First-principles data

HSEsol predicts that the (100) facet of Rb2SiH5F in No. 107 (8.6 Å thick) has a theoretical minimum direct band gap of 3.473 eV.
HSE12s predicts that the (100) facet of LiCaBi in No. 62 (15.4 Å thick) has a theoretical minimum direct band gap of 0.856 eV.
DFT (PBEsol) gives HfZrO4 in No. 141 a theoretical minimum direct band gap of 3.478 eV.
HSE06 hybrid DFT predicts that the (010) facet of Li2PbGeS3Se in No. 8 (18.4 Å thick) has a theoretical minimum direct band gap of 3.009 eV.